{"formula": "SrTiO3(001) (tetragonal, TiO2-terminated), starting from the bare surface, with 0.8 O per square nanometre exchanged for 2 Cl apiece", "case": "reaction O(surface) + 2 HCl(g) → 2 Cl(surface) + H2O(g), 1.21 nm² cell", "xc": "(RPA+rSE)@PBEsol//r2SCAN+rVV10", "remark": "not checked against measurements; rSE may overbind here", "coverage-averaged reaction energy, 0 → this coverage [eV]": -1.69}
{"formula": "β-phase PbF2(111)", "case": "reaction Pb(acac)* + F* + Hacac(g) → Pb(acac)2* + HF(g) at a top Pb atom (originally bonded to 7 F), 1.35 nm² cell", "xc": "r2SCAN+rVV10", "remark": "not checked against measurements; a state may be metastable; may include a rearrangement of the surface", "reaction energy of the ligand uptake step [eV]": 0.29}
{"formula": "theta-Al2O3", "sg": "C2/m, #12", "case": "hydrogen–hydrogen defect pair (H_i–H_i), charge +1, spin 1/2, about C1 symmetry, nucleus: Al with 6 O at 1.85 to 2.01 Å, 3.99 Å from the atom with the most spin", "xc": "r2SCAN on HSE06 geometries", "remark": "this charge is never the stable one; the isotropic part lacks core polarization", "isotropic hyperfine parameter a for ²⁷Al [MHz]": 19.0, "b(²⁷Al) = (A_∥ − A_iso)/2 [MHz]": 1.41}
{"formula": "intermediate in the formation of PtF4I2 and HF from PtF5I and HI by vapor-phase protonolysis", "case": "triplet, whose only reacting bonds are the old Pt-F and the new H-F", "xc": "ωB97X-D3(BJ)", "platinum–fluorine distance for the bond that the reaction cleaves [Å]": 2.34, "Mayer bond order (MBO) of the Pt–F bond cleaved during the reaction": 0.17, "hydrogen–iodine distance for the bond that the reaction cleaves [Å]": 5.12, "Mayer bond order (MBO) of the H–I bond cleaved during the reaction": 0.00, "separation of the platinum and iodine atoms between which the reaction forms a bond [Å]": 3.43, "Mayer bond order for the platinum–iodine bond established in the course of the reaction": 0.00}
{"formula": "the gas-phase dissociative electron attachment e⁻ + Ti(OMe)4(AsH3) → Ti(OMe)3(AsH3)⁻ + OCH3", "xc": "ωB97M-V//ωB97X-D3(BJ)", "remark": "not checked against measurements; a ground state's spin is unsure", "E_th (thermochemical, 0 K) [eV]": 3.65}
{"formula": "MgZnO2 (Pmc21) with Ce on 6.25% of the Mg sites (1.3×10²¹ cm⁻³)", "case": "ordered alloy, periodic array of neutral dopants, at the undoped r2SCAN lattice, no spin-orbit coupling", "xc": "r2SCAN", "remark": "not checked against measurements; dopant states pin the Fermi level, so the carrier count is an estimate", "mean energy of the minority-spin Ce f level in the conduction band (above the valence band edge) [eV]": 5.42, "bottom of the minority-spin Ce f level in the conduction band (above the valence band edge) [eV]": 4.62, "top of the minority-spin Ce f level in the conduction band (above the valence band edge) [eV]": 6.96, "filling of the minority-spin Ce f level in the conduction band [%]": 0.0, "share on Ce of the minority-spin Ce f level in the conduction band [%]": 78}
{"formula": "otherwise clean Si(001)-2×1", "case": "reaction Si2H5* → SiH(SiH3)* + H* (decomposition of an adsorbed fragment; the group's H moves to a surface Si atom that is two bonds from its site, and its Si atom bonds to a surface Si atom that is two bonds from its site) at the two atoms of one dimer (Si-Si2H5 and Si-H), 2.36 nm² cell", "xc": "transition-state theory on RPBE//r2SCAN+rVV10", "remark": "r2SCAN+rVV10 missed its lab check on barriers; a bare dimer is flat rather than buckled in some state; a lower path may exist; other bonds change too; the reference surface relaxed to a lower form", "log10 of the rate constant in s⁻¹ at 400 °C": 6.3}
{"formula": "W at the Σ19 (331) symmetric tilt grain boundary about [1-10] in fcc Cu", "case": "0.9 solute atoms per nm²", "xc": "RPBE", "remark": "the same calculation in r2SCAN missed its lab check", "impurity segregation energy at its preferred segregation site, relative to its preferred site in bulk copper (negative if bound) [eV]": -0.27}
{"formula": "stibnite (Sb2S3)", "case": "silver incorporated on the antimony sublattice (Ag_Sb), on the 4c site with 6 S neighbours at a mean 2.84 Å", "xc": "HSE06", "nearest-neighbour Ag–S distance, charge state -2 [Å]": 2.57, "silver displacement from the lattice site in the -2 charge state [Å]": 0.63, "nearest-neighbour Ag–S distance, charge state -4 [Å]": 2.46, "silver displacement from the lattice site in the -4 charge state [Å]": 1.15}
{"formula": "NH2 adsorbed on bare tetragonal W2N(001), of the β-Mo2N type", "case": "coverage 0.68 per nm², intact", "xc": "rev-vdW-DF2", "remark": "the surface is metastable, as it has a lower form", "shortest N(adsorbate)-W(surface) bond length [Å]": 2.19}
{"formula": "otherwise uncovered (110) surface of InSb", "case": "reaction Cl* + H* → HCl(g) (recombinative desorption) at two bonded surface atoms (In-Cl and Sb-H), 1.80 nm² cell", "xc": "r2SCAN+rVV10", "zero-point vibrational energy correction to the barrier height [eV]": -0.09, "zero-point energy correction to the reaction energy to the separated products [eV]": -0.02}
{"formula": "atomic Cl adsorbed on Al/Co-terminated CoAl(110) precovered with 7.7 Cl per nm²", "case": "0.91 nm² cell", "xc": "rev-vdW-DF2", "shortest adsorbate-to-substrate Cl–Co bond distance [Å]": 2.32, "shortest adsorbate-to-substrate Cl–Al bond distance [Å]": 2.51}